DFT results

H-terminated Si(100)-(2×1) (one H per dimer atom) after addition of 0.8 HF per nm², recoil ejection of SiHF from the surface, SiHF group with 2 Si–Si bonds to the solid and its Si at 1.34 Å below the outermost atom, launched as a whole along the outward normal, 1.18 nm² surface cell, T = 0 K by r2SCAN (remark: this method missed its lab check on differences between elements' cohesive energies) => E_removal (neutral SiHF to infinite separation, unrelaxed) 4.46 eV
Br/Cu(111) at a coverage of 6.1 atoms/nm², recoil ejection of Br from the surface, outermost Br atom with 3 Br-Cu bonds to the surface, recoil along the outward surface normal, 0.66 nm² cell, 0 K by PBEsol on r2SCAN geometries (remark: the same calculation in r2SCAN missed its lab check on differences between elements' cohesive energies) => unrelaxed removal energy of neutral Br (all atoms fixed) 3.39 eV
dimerized Si0.5Ge0.5(100) (2×1) with one H adsorbed on every dimer atom, recoil ejection of SiH from the surface, kick 25° from the outward normal at a random open azimuth to the group SiH as a whole, which has 3 Si-Ge bonds to the surface and whose Si lies 1.47 Å below the highest atom, 1.22 nm² cell at 0 K by r2SCAN (remark: not checked against measurements) => E_removal (neutral SiH to infinite separation, unrelaxed) 6.52 eV
clean (10-10) surface of AlN, recoil ejection of N from the surface, N bonded to 4 Al atoms of the slab and 0.84 Å lower than the highest atom, initial velocity along the outward normal, 0.93 nm² supercell, T = 0 K by HSE06 on r2SCAN geometries (remark: not checked against measurements) => unrelaxed removal energy of neutral N (all atoms fixed) 10.02 eV
amorphous HfO2 with 6.7 OH per nm², then modified (OH replaced by Cl: 0.8 per nm²), recoil ejection of Cl from the surface, chlorine at the very top of the slab, attached through 1 Cl–Hf bond, recoiling perpendicularly outward, 0 K, 1.19 nm² cell by r2SCAN+rVV10 on r2SCAN geometries (remark: not checked against measurements; a learned potential made the glass) => unrelaxed removal energy of neutral Cl (all atoms fixed) 5.83 eV
Cl/Ru(0001) at a coverage of 11.9 atoms/nm², recoil ejection of Cl from the surface, chlorine at the very top of the slab, attached through 1 Cl–Ru bond, recoiling perpendicularly outward, 0 K, 0.76 nm² cell by r2SCAN (remark: this method missed its lab check on differences between elements' cohesive energies) => unrelaxed removal energy of neutral Cl (all atoms fixed) 2.85 eV
bare TiN(100), recoil ejection of Ti from the surface, kick along the outward normal to the Ti atom, which has 5 Ti-N bonds to the surface and lies 0.16 Å below the highest atom, 0.71 nm² cell at 0 K by r2SCAN+rVV10 on r2SCAN geometries (remark: not checked against measurements; the free atom's calculated spin isn't the real one's) => unrelaxed removal energy of neutral Ti (all atoms fixed) 9.62 eV
rearranged NH2/NH-functionalized a-Si3N4 surface, recoil ejection of H from the surface, hydrogen at the very top of the slab, attached through 1 H–N bond, recoiling perpendicularly outward, 0 K, 1.16 nm² cell by r2SCAN (remark: not checked against measurements; a learned potential made the glass) => unrelaxed removal energy of neutral H (all atoms fixed) 5.16 eV
α-quartz SiO2(0001) with 9.7 F per nm², recoil ejection of O from the surface, O bonded to 2 Si atoms of the slab and 1.87 Å lower than the highest atom, initial velocity along the outward normal, 1.44 nm² supercell, T = 0 K by r2SCAN+rVV10 on r2SCAN geometries (remark: not checked against measurements) => unrelaxed removal energy of neutral O (all atoms fixed) 9.58 eV
fluorinated α-Al2O3(1-102), with 8.2 terminal F and 8.2 bridging F per nm², recoil ejection of AlF from the surface, kick along the outward normal to the group AlF as a whole with ligands that it shared with its neighbours, which has 5 Al-O and 2 F-Al bonds to the surface and whose Al lies 3.19 Å below the highest atom, 1.22 nm² cell at 0 K by HSE06 on r2SCAN geometries (remark: not checked against measurements) => E_removal (neutral AlF to infinite separation, unrelaxed) 14.97 eV